Q: What does r2SCAN give for MnMoV$_4$ (No. 123)?
A: The Néel point is 877 K and the maximum magnon velocity is 72 km/s.

Task: estimate the r2SCAN result for Cr$_2$Ca$_2$CsH$_{11}$ (No. 139).
Answer: Néel point 17 K, mean-field ordering temperature 146 K, Weiss constant θ -173 K, magnon bandwidth 20 meV and slowest magnon speed 2.2 km/s

Task: estimate the HSE06 with a spin-orbit shift result for the 2D heterostructure antimony triiodide/Bi$_2$Te$_2$S.
Answer: theoretical bandgap of the bottom layer 0.576 eV and theoretical bandgap of the top layer 2.416 eV

Task: estimate the r2SCAN result for La2Cu4AuSn3 (P-4m2).
Answer: Au NQCC (absolute value) 262 MHz and highest pure quadrupole resonance frequency of gold 131 MHz

Q: What does r2SCAN give for BiO2 (Pmc21)?
A: The e⁻ polaron eff. mass is 2.5 mₑ.

Task: estimate the r2SCAN with HSE06 band edges result for a magnesium-on-germanium antisite defect ($\mathrm{Mg_{Ge}}$) in MgAg$_2$GeO$_4$ (No. 82) (in equilibrium with the phases into which the crystal would decompose).
Answer: E$_{form}$ at the VBM (q = -2) 6.17 eV

Q: What does r2SCAN + SOC give for RhFeHf$_2$ (No. 225)?
A: The magnetocrystalline anisotropy energy per unit volume is 0.44 MJ/m³ and the magnetic anisotropy energy (MAE) is 0.18 meV per magnetic atom.

Q: What does HSE06 + SOC give for holes in the valence band of TeO$_3$ (No. 12)?
A: The Seebeck coefficient at 300 K and a carrier concentration of 1e+18 cm⁻³ is 743 μV/K, the Seebeck coefficient at 300 K and a carrier concentration of 1e+19 cm⁻³ is 544 μV/K, the Seebeck coefficient at 300 K and a carrier concentration of 1e+20 cm⁻³ is 349 μV/K and the Seebeck coefficient at 300 K and a carrier concentration of 1e+21 cm⁻³ is 173 μV/K.

Task: estimate the r2SCAN result for CoCr2TiO6 (R3).
Answer: Curie temperature (Tc) 146 K, mean-field ordering temperature 228 K, magnon bandwidth 45 meV, spin-wave exchange stiffness D 157 meV Å² and micromagnetic exchange stiffness 1.9 pJ/m

Q: What does r2SCAN with HSE06 band edges give for Al on Hf's site in monoclinic HfO2 (P21/c) (in the growth that favours it most)?
A: The E$_{form}$ at the VBM (q = +1) is 1.77 eV, the E$_{form}$ at the VBM (q = 0) is 2.60 eV and the E$_{form}$ at the VBM (q = -1) is 3.77 eV.

Q: What does r2SCAN+rVV10 with HSE06 band edges give for nitrogen at the selenium position ($\mathrm{N_{Se}}$) in antifluorite Na$_2$Se (No. 225) (in the growth that favours it most)?
A: The E$_{form}$ at the VBM (q = +3) is 1.22 eV.

Task: estimate the r2SCAN with HSE06 band edges result for fluorine at the oxygen position ($\mathrm{F_{O}}$) in Ti$_3$GeO$_8$ (No. 21) (site 8l at 0.25 0.46 0.75, in the growth that favours it most) (remark: further charges may be stable).
Answer: E$_{form}$ at the VBM (q = 0) 0.60 eV

Q: What does r2SCAN + SOC give for FeMnScSi$_2$ (No. 119)?
A: The magnetocrystalline anisotropy energy per unit volume is 0.96 MJ/m³, the magnetic anisotropy energy (MAE) is 0.22 meV per magnetic atom, the μ₀H_K is 3.6 T, the κ (magnetic hardness) is 1.61 and the BH_max limit is 92 kJ/m³.

Task: estimate the r2SCAN result for Au$_2$PdNa$_6$ (No. 166).
Answer: principal EFG component V$_{zz}$ at the Au site -21.4 ×10²¹ V/m² and η$_Q$(Au) 0.00

Task: estimate the r2SCAN + SOC result for n-type conduction in La$_2$TeO$_6$ (No. 19).
Answer: Seebeck coefficient at 300 K and a carrier concentration of 1e+21 cm⁻³ -17 μV/K

Q: What does r2SCAN give for the 193Ir Mössbauer spectrum of Sc4IrGe8 (Pmm2)?
A: The ΔE$_Q$(Ir) is 0.30 mm/s, the principal EFG component V$_{zz}$ at the Ir site is 1.93 ×10²¹ V/m² and the η$_Q$(Ir) is 0.19.